DFT results

At the B2GP-PLYP-D3(BJ)//ωB97X-D3(BJ) level, the gas-phase DEA reaction SiClI₂ + e⁻ → SiClI⁻ + I (remark: not checked against measurements) shows a thermochemical threshold at 0 K of 0.06 eV. According to r2SCAN meta-GGA, a Ga atom (neighbours O at 1.78, 1.88 and 1.93 Å; nearest metal Ga at 2.97 Å; 1.7 Å from the defect) with the most spin in its sphere at an O vacancy (charge +1; the missing O was bonded to 4 Ga; nearest metals Ga at 1.7 Å, Ga at 2.1 Å, Ga at 2.2 Å, Ga at 2.3 Å and Ga at 3.3 Å) in Ga₂O₃ in the amorphous state (remark: a learned potential made the glass; this form is never the stable one in HSE06) has a s-orbital spin population in the atom's PAW sphere of 0.136 electrons, an atomic p spin population (PAW sphere) of 0.125 electrons and a d-orbital spin population in the atom's PAW sphere of 0.003 electrons. At the r2SCAN-D4//ωB97X-D3(BJ) level, the gas-phase dissociative ionization e⁻ + AlMe(NHtBu) → Al(NHtBu)⁺ + CH3 + 2 e⁻ (remark: not checked against measurements) shows a thermochemical threshold at 0 K of 9.31 eV. According to r2SCAN meta-GGA, the hcp Ru(101̄0)/3.5 O atoms per nm²/hcp Ru(101̄0) junction (listed from the bottom up, close-packed rows parallel) (remark: this method missed its lab check; an idealized interface) has a work of separation W_sep at the weakest plane of 4.90 J/m2. At the RPBE on rescaled rev-vdW-DF2 geometries level, F in place of one Si atom in the top plane of the Si-terminated hexagonal MoSi2(10-11) surface (F relaxes off the site) (remark: the same calculation in rev-vdW-DF2 missed its lab check on pure metals; metastable, as the impurity lies lower away from the site) shows a substitutional formation energy E_f (μ_F from gaseous HF minus 1/2 H₂, μ_Si from bulk solid Si) of 0.61 eV and a segregation energy E_seg with respect to the same type of site at a depth of 4.5 Å (negative if this site is favoured) of -3.05 eV. At the ωB97M-V//ωB97X-D3(BJ) level, the gas-phase dissociative electron attachment e⁻ + Mo(MeCp)(NO) → Mo(NO) + MeCp⁻ (remark: not checked against measurements; a ground state's spin is unsure; spin-contaminated) shows a thermochemical threshold at 0 K of 1.99 eV. According to HSE06 hybrid DFT, charge-compensated Cd-doped tetragonal Hf₀.₅Zr₀.₅O₂ (P42/nmc) with Cd on 3.12% of cation sites and vacancies on 1.56% of O sites (stress-free, one quasi-random Zr16Hf15CdO63 cell) (remark: the same calculation in r2SCAN+rVV10 missed its lab check) has a mean static relative permittivity at constant strain of 65.2, a smallest principal component of the clamped static dielectric tensor of 19.6, a middle eigenvalue of the static dielectric tensor at fixed strain of 77.4 and a largest principal static relative permittivity ε^S of 98.7. At the PBE0-D3(BJ)/SMD//B3LYP-D4 with 12 explicit outer waters level, coordination of the H₂PO₄⁻ anion to [Cu(H₂PO₄)(H₂O)₄]⁺ in water to yield neutral [Cu(H₂PO₄)₂(H₂O)₃] and release one H₂O (ligand, in any protonation state: phosphate) (remark: the same calculation in ωB97M-V/SMD missed its lab check; the method's mean absolute error on like measurements is 2.2 log units) shows a log10 of the complex formation constant at 25 °C of 5.0. According to r2SCAN-D4//ωB97X-D3(BJ), the gas-phase ion-pair formation e⁻ + NbF4(NCO) → NbF4⁺ + NCO⁻ + e⁻ (remark: not checked against measurements) has a thermochemical threshold at 0 K of 8.62 eV. According to RPBE//PBE0-D3(BJ), the gas-phase reaction Al(CH3CH(CH2)CH3)2Br → Al(CH3CH(CH2)CH3)(CH3)Br + CH3CHCH2 (remark: not checked against measurements) has a reaction enthalpy Δ_rH at T = 298 K of 37.8 kJ mol⁻¹. According to ωB97M-V//ωB97X-D3(BJ), gaseous AlHBr (name: bromohydridoaluminium) has an Al 3p AO contribution to the ionized MO (vertical ionization) of 34 %, an Al 3s AO contribution to the ionized MO (vertical ionization) of 32 %, a Br 4p AO contribution to the ionized MO (vertical ionization) of 14 %, a H 1s AO contribution to the ionized MO (vertical ionization) of 13 %, a vacated-MO fraction outside the free atoms' occupied AO shells (vertical ionization) of 7 % and an rms radius of the hole orbital for vertical ionization of 1.9 Å. At the HSE06 + transition-state theory with r2SCAN prefactors level, missing oxygen atom in amorphous In-Ga-Zn oxide with In, Ga and Zn in the atomic ratio 2:3:1 (174-atom sample no. 8) (remark: a learned potential made the glass; not checked against measurements; corrected for the glass's own relaxation) shows a diffusion activation energy of the defect (charge state +2, 100–400 °C) of 1.08 eV and a log D_0 (base 10, D_0 in cm²/s) from the Arrhenius relation D = D_0 exp(-E_a/kT), q = +2, 100 to 400 °C of -2.1.